First-principles data

amorphous InGaZnO4 with a low mass density of 5.24 g cm⁻³, O atom (bonded to 1 In, 1 Ga and 2 Zn; 3.55 Å from the defect) at an O vacancy (charge +2; the missing O was bonded to 1 Ga and 2 Zn; nearest metals Zn at 2.1 Å, Zn at 3.1 Å, Zn at 3.3 Å, Zn at 3.4 Å and In at 3.4 Å) by HSE06 on r2SCAN geometries (remark: such values missed their lab check; a learned potential made the glass; includes a lasting rearrangement of the glass) => C_Q(¹⁷O) 4.59 MHz